DFT results

orthorhombic ordered K0.5Rb1.5CdCl2Br2 (Amm2)
functional: HSE06
ΔE_mix vs. I4/mmm Rb2CdCl2Br2 and I4/mmm K2CdCl2Br2: 0.704 meV/atom